DFT results

Q: What does r2SCAN on HSE06 geometries give for the gold-aluminum pair (Au_Si–Al_Si) in c-elemental silicon (charge -1, spin 1/2, about Cs symmetry, nucleus: Si with 3 Si at 2.32 to 2.36 Å and 1 Au at 2.36 Å, 4.11 Å from the atom with the most spin)?
A: The atomic spin population (Voronoi partitioning) is -0.001 electrons.

Q: What does HSE06 hybrid DFT give for a vacancy of As in zinc-blende GaAs in F-43m (charge 0, spin 1/2, about Cs symmetry, nucleus: As with 4 Ga at 2.45 to 2.46 Å, 6.28 Å from the atom with the most spin, mean of 2 alike) (remark: this charge is never the stable one)?
A: The atomic spin population (Voronoi partitioning) is 0.017 electrons, the s-orbital spin population in the atom's PAW sphere is 0.003 electrons and the l = 1 component of the spin population in the atom's PAW sphere is 0.007 electrons.

Q: What does r2SCAN on HSE06 geometries give for the hydrogen-aluminum pair (H_i–Al_Si) in 4H-carborundum (4H polytype, charge -1, spin 1/2, on the quasi-cubic site of Si, about Cs symmetry, nucleus: Si with 4 C at 1.87 to 1.91 Å and 1 H at 1.94 Å, 1.94 Å from the atom with the most spin, mean of 2 alike) (remark: this charge is never the stable one)?
A: The atomic spin population (Voronoi partitioning) is 0.013 electrons.

Task: estimate the PBEsol on HSE06 geometries result for manganese at the silicon position (Mn_Si) in β-trisilicon tetranitride (charge -2, spin 5/2, about Cs symmetry, nucleus: Mn with 4 N at 1.97 to 1.99 Å, part of the defect and with the most spin).
Answer: atomic spin population (Voronoi partitioning) 4.236 electrons